Calculated properties

formula  case  method  remark  mean energy of the Ti d level in the conduction band relative to the VBM [eV]  minimum energy E_min of the Ti d-derived band in the CB (vs. VBM) [eV]  top of the Ti d states in the conduction band, measured from the valence band maximum [eV]  Ti d-level filling in the conduction band [%]  Ti-projected weight of the Ti d resonance in the conduction band [%]
Si3Ge (P-4m2) with Ti on 2.08% of the Si sites (7.5×10²⁰ cm⁻³)  ordered alloy, periodic array of neutral dopants, site beside 2 Si and 2 Ge, at the undoped r2SCAN lattice, no spin-orbit coupling  HSE06 on r²SCAN geometries  not checked against measurements  1.78  1.21  2.53  0.0  46
4H-SiC:Ti (P63mc, [Ti] = 3.0×10²¹ cm⁻³, 6.25% of C sites)  neutral dopant in a periodic supercell, quasi-cubic site with 4 Si neighbors, undoped r2SCAN lattice parameters, Cs site symmetry, without SOC  LAK on r²SCAN geometries  not checked against measurements; the structure may be peculiar to so small a cell  4.26  3.01  7.46  0.0  42